According to harmonic transition-state theory on r2SCAN+rVV10//rev-vdW-DF2, HI decomposition (HI* → H* + I*) over Cl-modified Ir(111) with 7.8 Cl adatoms per nm² (lateral cell area: 1.03 nm²) (remark: the same calculation in rev-vdW-DF2 missed its lab check on clean surfaces' barriers; the layer rearranges into a higher form than its reference, and a lower one may exist; the search may have missed a lower arrangement of the layer) has a log10 of the forward rate constant in s⁻¹ (200 °C) of 10.1, a log10 of the forward rate constant in s⁻¹ (300 °C) of 10.6, a log10 of the forward rate constant in s⁻¹ (400 °C) of 10.9 and a log10 of the backward rate constant in s⁻¹ (300 °C, per site at unit coverages) of 4.2.
At the harmonic transition-state theory on optB88-vdW//rev-vdW-DF2 level, the reaction Si2H6* → SiH3SiH2* + H* on Si-terminated HfSi(210) (axes b < c < a) (remark: the same calculation in rev-vdW-DF2 missed its lab check on barriers; an adsorbate has partly split) shows a log10 of the forward rate constant in s⁻¹ (200 °C) of 8.6, a log10 of the forward rate constant in s⁻¹ (300 °C) of 9.5, a log10 of the forward rate constant in s⁻¹ (400 °C) of 10.1 and a log10 of the backward rate constant in s⁻¹ (300 °C, per site at unit coverages) of 7.9.
According to harmonic transition-state theory on RPBE//rev-vdW-DF2, the surface reaction RuCl₂(CO)₃_ads → RuCl₂(CO)₂_ads + CO_ads on Ru(0001) with a Si precoverage of 11.8 × 10¹⁴ atoms/cm² (lateral cell area: 1.02 nm²) (remark: the surface itself rearranges; an adsorbed state may be short-lived; it may split as it lands; the layer has a lower arrangement that the search missed; the barrier may be too high, as the path starts above the reactants' lowest state; the layer rearranges into a lower form than its reference; may be too fast, as any rise to the separated fragments isn't counted) has a log10 of the forward rate constant in s⁻¹ (200 °C) of 1.4, a log10 of the forward rate constant in s⁻¹ (300 °C) of 3.4 and a log10 of the forward rate constant in s⁻¹ (400 °C) of 4.9.
At the harmonic transition-state theory on optB88-vdW//rev-vdW-DF2 level, the reaction Rh(acac)(cod)* → Rh(cyclo[CH2CH2CHCHCH2CHCHCH])(acac)* + H* on Rh(111) precovered with 23.5 B per nm² (1.57 nm² cell, acac: acetylacetonate, cod: 1,5-cyclooctadiene) (remark: the same calculation in rev-vdW-DF2 missed its lab check on clean surfaces' barriers; the surface itself rearranges; an adsorbed state may be short-lived; the layer has a lower arrangement that the search missed; the search may have missed a lower arrangement of the layer; may be too fast, as any rise to the separated fragments isn't counted) shows a log10 of the forward rate constant in s⁻¹ (200 °C) of -4.9, a log10 of the forward rate constant in s⁻¹ (300 °C) of -1.8 and a log10 of the forward rate constant in s⁻¹ (400 °C) of 0.4.
According to harmonic transition-state theory on r2SCAN+rVV10//rev-vdW-DF2, the reaction CH3NCH* → CH3N* + CH* on Al-terminated Ni2Al3(10-11) (remark: the same calculation in rev-vdW-DF2 missed its lab check on barriers) has a log10 of the forward rate constant in s⁻¹ (200 °C) of -2.5, a log10 of the forward rate constant in s⁻¹ (300 °C) of 0.4, a log10 of the forward rate constant in s⁻¹ (400 °C) of 2.5 and a log10 of the backward rate constant in s⁻¹ (300 °C, per site at unit coverages) of -12.0.
At the harmonic transition-state theory on optB88-vdW//rev-vdW-DF2 level, the reaction Cu(P(CH3)3)(Cp)* → Cu(cyclo[CCHCHCHCH])(P(CH3)3)* + H* on Cu(111) (remark: the same calculation in rev-vdW-DF2 missed its lab check on barriers) shows a log10 of the forward rate constant in s⁻¹ (200 °C) of -1.1, a log10 of the forward rate constant in s⁻¹ (300 °C) of 1.2, a log10 of the forward rate constant in s⁻¹ (400 °C) of 2.9 and a log10 of the reaction probability per collision from the gas (300 °C) of -0.2.
According to harmonic transition-state theory on optB88-vdW//rev-vdW-DF2, the conversion of adsorbed CH₃CH₂OH and adsorbed fluorine into adsorbed CH₃CH₂O and adsorbed HF on Pt(111) (remark: the same calculation in rev-vdW-DF2 missed its lab check on barriers; a lower minimum lies just before the saddle) has a log10 of the forward rate constant in s⁻¹ (200 °C, per site at unit coverages) of 13.0, a log10 of the forward rate constant in s⁻¹ (300 °C, per site at unit coverages) of 13.1 and a log10 of the forward rate constant in s⁻¹ (400 °C, per site at unit coverages) of 13.1.
According to harmonic transition-state theory on rev-vdW-DF2, the reaction SiClI3* → SiClI2* + I* on Mo/Si-terminated tetragonal MoSi2(110) (remark: this method missed its lab check on barriers; the barrier may be too low, as DFT didn't follow the whole path) has a log10 of the forward rate constant in s⁻¹ (200 °C) of 9.1, a log10 of the forward rate constant in s⁻¹ (300 °C) of 9.7, a log10 of the forward rate constant in s⁻¹ (400 °C) of 10.1, a log10 of the backward rate constant in s⁻¹ (300 °C, per site at unit coverages) of 2.3 and a log10 of the reaction probability per collision from the gas (300 °C) of 0.0.